Q: What does r2SCAN meta-GGA give for copper cadmium gallium telluride (CuCd2GaTe4) (I-42m)?
A: The electronic permittivity by r2SCAN is 9.47.

Task: estimate the r2SCAN meta-GGA result for the (110) surface plane of Sc-Rh-Al compound Sc6Rh2Al (Immm).
Answer: work function 3.6 eV

Q: What does r2SCAN meta-GGA give for the (211) surface plane of zirconium platinum carbide (Zr4Pt2C) (Fd-3m)?
A: The surface energy is 2.1 J/m².

Q: What does r2SCAN+rVV10 give for the (10-14) surface plane of rubidium indium oxide (RbInO2) (R-3m)?
A: The ionization potential is 4.2 eV.

Q: What does r2SCAN+U give for scandium tungsten oxide (ScWO4) (Cmmm)?
A: The net magnetic moment is 0.0 μB per atom.

Task: estimate the r2SCAN meta-GGA result for the V-Fe compound VFe (Fd-3m) (no spin).
Answer: density 7.77 g/cm³, cohesive energy 4.38 eV/atom and states at Fermi level 2.363 per eV per atom

Q: What does r2SCAN meta-GGA give for scandium iridium silicide (Sc5Ir4Si10) (P4/mbm)?
A: The volume is 16 Å³ per atom.

Task: estimate the r2SCAN meta-GGA result for B2 LiAg.
Answer: formation energy -0.2 eV per atom

Task: estimate the r2SCAN meta-GGA result for the Sr-Ni-In compound Sr3Ni2In3 (C2/m).
Answer: formation energy -0.4 eV per atom

Task: estimate the r2SCAN meta-GGA result for CaTi2SnO6 (Amm2) (remark: with spin-orbit coupling).
Answer: energy above competing phases 41 meV/atom

Q: What does HSE06 hybrid DFT give for rubidium zinc phosphide (RbZn4P3) (R-3m)?
A: The theoretical least direct gap is 1.33 eV and the theoretical band gap with spin-orbit coupling is 1.12 eV.

Q: What does r2SCAN, against HSE06's band edges give for an interstitial carbon atom in Zn4Se3S (R3m)?
A: The defect's donor level, below the conduction-band bottom is 1.60 eV, the defect's acceptor level, above the valence-band top is 1.96 eV and the defect's deepest level, from the nearer band edge is 0.88 eV.

Q: What does RPBE give for the (112) surface plane of La-Ni-In compound LaNiIn4 (Cmcm) (remark: on (112), next to In, La and Ni)?
A: The barrier to splitting gaseous N2 in RPBE is 1.49 eV, the barrier to splitting adsorbed N2 in RPBE is 1.92 eV, the transition-state energy for splitting N2 in RPBE is 1.485 eV and the energy of N2's fragments side by side in RPBE is 0.28 eV.

Q: What does rev-vdW-DF2 give for indium gallium telluride (InGaTe) (P21/m)?
A: The net magnetic moment is 0.0 μB per atom.

Q: What does r2SCAN meta-GGA give for titanium tantalum carbide (Ti2TaC3) (Immm)?
A: The density is 8.26 g/cm³, the cohesive energy is 7.65 eV/atom and the states at Fermi level is 0.253 per eV per atom.

Task: estimate the HSE06 hybrid DFT result for magnesium chromate(VI) (MgCrO4) (C2/m).
Answer: theoretical band gap 3.8 eV